Computed values

tetragonal SrPt₂AlGe (strontium platinum aluminum germanide) (No. 129), on the lattice of SrPt2SnGe | GGA-PBEsol | calculated E_g 0.00 eV
hexagonal Fe₃Sn₂Ge (iron tin germanide) (No. 191), spins parallel | GGA-PBEsol (remark: doubtful) | spin polarisation of the electronic states near the Fermi level -37.11 %
monoclinic MgCuAlTe₃ (magnesium copper aluminum telluride) (No. 8) | PET-OMat-S+D3(BJ) (machine-learned potential) | formation energy from the elements -0.41 eV/atom
monoclinic C₅Cl₃MnO₅Sn (No. 14), -2% biaxial strain in the (001) plane | rVV10 | average electron effective mass 1.76 m_e
BaAgGa3 (I4mm), +3.38% shear strain between [001] and [100] | GGA-PBEsol | density of states within about 0.2 eV of the Fermi energy 0.417 states/eV per atom | strain energy per atom 3.056 meV atom⁻¹ | σ_shear 1.249 GPa
trigonal C₅Si₂TiV₂ (No. 156), +1% biaxial strain in the (0001) plane, other dimensions held | mBEEF (remark: doubtful: the average over energy may be far from the value at the Fermi level itself, and can even change the other way) | density of states within about 0.2 eV of the Fermi energy 0.392 states/eV per atom
tetragonal Ta-Nb-Au-Ag compound TaNbAu₈Ag₂ (No. 123), +0.75% uniaxial strain along [001] | GGA-PBEsol (remark: doubtful) | strain energy per atom 0.142 meV atom⁻¹
tetragonal Ta₄N₅ (tantalum nitride) (No. 87), -1% biaxial strain in the (100) plane | r²SCAN | calculated E_g 0.00 eV
cubic BHf₄N₃ (No. 221) | AM05 | density of states within about 0.2 eV of the Fermi energy 0.276 states/eV per atom | arithmetic mean of the Voigt and Reuss shear moduli 178.6 GPa | Hill Young's modulus E_H 435.2 GPa | elastic constant C11 561.7 GPa | elastic constant C12 105.5 GPa | elastic constant C44 151.6 GPa
hexagonal Hf₆Bi₂As (hafnium bismuth arsenide) (No. 189), on the lattice of Hf6Sb2As | r²SCAN | elastic constant C33 191.3 GPa | elastic constant C44 71.99 GPa | ν_H 0.330 | polycrystalline P-wave velocity 3.929 km s⁻¹ | speed of sound (shear waves, polycrystal) 1.977 km s⁻¹ | Debye temperature from elastic wave velocities 239.8 K
rhombohedral ordered Ge₁.₅Si₁.₅N₄ (No. 146), -1.5% uniaxial strain along [0001] | HSE | atomic volume 10.2 A^3/atom
orthorhombic Ba₂HgP₂ (barium mercury phosphide) (No. 36) | GGA-PBEsol | calculated smallest valence-to-conduction band gap at the same k-point 0.359 eV